r2SCAN with HSE06 band edges predicts that Al_Hf in Mg2HfO4 (C2/m) (remark: further charges may be stable) has a number of unpaired electrons in the 0 charge state of 1 and a number of unpaired electrons in the -1 charge state of 0.00. r2SCAN with HSE06 band edges predicts that V_Nb in LaNb7O12 (P2_1/c) (4e (0.16, 0.13, 0.62)) has a number of unpaired electrons in the -1 charge state of 2, a number of unpaired electrons in the -2 charge state of 1 and a number of unpaired electrons in the -3 charge state of 0.00. r2SCAN with HSE06 band edges predicts that vanadium replacing uranium in Cs2UO2(P2O7) (Pmmn) has a number of unpaired electrons in the +1 charge state of 0.00, a number of unpaired electrons in the 0 charge state of 1 and a number of unpaired electrons in the -1 charge state of 0.00. r2SCAN+rVV10 with HSE06 band edges gives As_Ga in luzonite-type In0.25Ga0.75As a number of unpaired electrons in the +2 charge state of 0.00, a number of unpaired electrons in the +1 charge state of 1 and a number of unpaired electrons in the 0 charge state of 0.00. r2SCAN with HSE06 band edges predicts that F_i in alpha-GaF3 has a number of unpaired electrons in the +1 charge state of 0.00, a number of unpaired electrons in the 0 charge state of 1 and a number of unpaired electrons in the -1 charge state of 0.00. r2SCAN with HSE06 band edges predicts that Mn_Cu in monoclinic Cu2GeS3 (position 4a, x/a = 0.0, y/b = 0.25, z/c = 0.5) (remark: further charges may be stable) has a number of unpaired electrons in the +1 charge state of 5. r2SCAN with HSE06 band edges predicts that vanadium replacing barium in Ba2Si (Pnma) (4c position, (x, y, z) = (0.15, 0.25, 0.58)) has a number of unpaired electrons in the +3 charge state of 0.00, a number of unpaired electrons in the +2 charge state of 1, a number of unpaired electrons in the +1 charge state of 2 and a number of unpaired electrons in the 0 charge state of 3. r2SCAN with HSE06 band edges gives Mn_Si in BaSi7P10 (P1) (position 1a, x/a = 0.41, y/b = 0.3, z/c = 0.74) (remark: further charges may be stable) a number of unpaired electrons in the +2 charge state of 3, a number of unpaired electrons in the -1 charge state of 4 and a number of unpaired electrons in the -2 charge state of 5. r2SCAN+rVV10 with HSE06 band edges gives V_Ga in chalcopyrite-ordered In0.5Ga0.5As a number of unpaired electrons in the +1 charge state of 0.00, a number of unpaired electrons in the -1 charge state of 0.00, a number of unpaired electrons in the -2 charge state of 1 and a number of unpaired electrons in the -3 charge state of 0.00. r2SCAN+rVV10 with HSE06 band edges predicts that Ge_As in As2Se3 (P-1) (2i site at (0.06, 0.13, 0.16)) (remark: further charges may be stable) has a number of unpaired electrons in the 0 charge state of 1 and a number of unpaired electrons in the -1 charge state of 0.00. r2SCAN with HSE06 band edges predicts that interstitial H in NaBa4Sb3O12 (Im-3m) has a number of unpaired electrons in the +1 charge state of 0.00, a number of unpaired electrons in the 0 charge state of 1 and a number of unpaired electrons in the -1 charge state of 0.00. r2SCAN+rVV10 with HSE06 band edges gives vanadium replacing magnesium in Ag2MgSiTe4 (I-42m) (remark: further charges may be stable) a number of unpaired electrons in the +1 charge state of 2 and a number of unpaired electrons in the 0 charge state of 3.